First-principles data

DFT (PBEsol) gives Pb2SeS3 [Pm] (remark: doubtful: the cell and its end members may not have kept one structure) an energy of mixing from PbSe2 and PbS2 in the Pnnm structure of -3.991 meV/atom.